m-hafnium dioxide, carbon on the oxygen site complexed with indium on the hafnium site, charge 0, spin 1/2, on the O site with 3 Hf at a mean 2.08 Å, about C1 symmetry, nucleus: O with 3 Hf at 2.05 to 2.10 Å, 2.82 Å from the atom with the most spin by DFT-HSE06 -> PAW-sphere p spin population of the atom 0.016 electrons
GaN (gallium(III) nitride), boron on the gallium site complexed with fluorine on the nitrogen site, charge +1, spin 1/2, about C1 symmetry, nucleus: N with 4 Ga at 1.94 to 1.96 Å, 1.96 Å from the atom with the most spin by DFT-HSE06 (remark: this charge is never the stable one) -> PAW-sphere p spin population of the atom 0.027 electrons
C (carbon) (space group Fd-3m, no. 227), beryllium on a lattice site complexed with magnesium on a lattice site, charge 0, spin 1, about C3v symmetry, nucleus: Be with 6 C at 1.63 to 1.89 Å and 1 Mg at 1.90 Å, part of the defect, 3.47 Å from the atom with the most spin by DFT-HSE06 -> PAW-sphere p spin population of the atom 0.005 electrons
alpha-aluminium oxide, hafnium on the aluminum site complexed with nitrogen on the oxygen site, charge -1, spin 1/2, about C1 symmetry, nucleus: N with 3 Al at 1.82 to 1.92 Å and 1 Hf at 2.05 Å, part of the defect, 2.05 Å from the atom with the most spin by DFT-HSE06 -> PAW-sphere p spin population of the atom -0.007 electrons
wurtzite ZnO (space group P63mc), Ga on Zn's site next to N on O's site, charge +1, spin 1/2, about Cs symmetry, nucleus: N with 1 Ga at 1.89 Å and 3 Zn at 1.99 to 2.15 Å, part of the defect and with the most spin by DFT-HSE06 -> PAW-sphere p spin population of the atom 0.465 electrons
monoclinic zirconium oxide, carbon on the oxygen site complexed with lanthanum on the zirconium site, charge 0, spin 1/2, on the O site with 4 Zr at a mean 2.21 Å, about C1 symmetry, nucleus: O with 4 Zr at 2.20 to 2.24 Å, 2.72 Å from the atom with the most spin by DFT-HSE06 -> PAW-sphere p spin population of the atom 0.008 electrons
MgO (magnesia), gallium on the magnesium site complexed with the magnesium vacancy, charge +1, spin 1, about C2v symmetry, nucleus: O with 5 Mg at 2.02 to 2.06 Å, 3.06 Å from the atom with the most spin, mean of 2 alike by DFT-HSE06 -> PAW-sphere p spin population of the atom 0.053 electrons
cubic Y2O3 (space group Ia-3), Ca on Y's site next to Hf on Y's site, charge -1, spin 1/2, on the Y site with 6 O at a mean 2.28 Å and the Y site with 6 O at a mean 2.28 Å, about C1 symmetry, nucleus: O with 4 Y at 2.22 to 2.28 Å, 4.15 Å from the atom with the most spin by DFT-HSE06 -> PAW-sphere p spin population of the atom 0.013 electrons
ordered Hf0.5Zr0.5O2 (space group Pc, no. 7), silver on the hafnium site, polar orthorhombic phase, Hf and Zr in alternate (001) planes, charge +1, spin 1, about C1 symmetry, nucleus: O with 2 Hf at 2.13 to 2.30 Å, 2 Zr at 2.15 to 2.30 Å and 1 O at 2.35 Å, 2.35 Å from the atom with the most spin by DFT-HSE06 (remark: a lower, rearranged state exists) -> PAW-sphere p spin population of the atom 0.115 electrons
HfSiO4 (space group I41/amd), Cu on Hf's site, charge -1, spin 1, about C2v symmetry, nucleus: O with 1 Si at 1.63 Å, 1 Cu at 1.99 Å and 1 Hf at 2.26 Å, 1.99 Å from the atom with the most spin, mean of 2 alike by DFT-HSE06 -> PAW-sphere p spin population of the atom 0.094 electrons
AlN (aluminium nitride), lithium on the aluminum site complexed with oxygen on the nitrogen site, charge 0, spin 1/2, about Cs symmetry, nucleus: N with 4 Al at 1.88 to 1.89 Å, 2.9 Å from the atom with the most spin by DFT-HSE06 -> PAW-sphere p spin population of the atom 0.032 electrons
bixbyite indium sesquioxide (space group Ia-3, no. 206), magnesium on the indium site complexed with zirconium on the indium site, charge +1, spin 1/2, on the In site with 6 O at a mean 2.18 Å and the In site with 6 O at a mean 2.19 Å, about C1 symmetry, nucleus: O with 1 Mg at 2.19 Å and 2 In at 2.19 to 2.29 Å, with the most spin by DFT-HSE06 -> PAW-sphere p spin population of the atom 0.634 electrons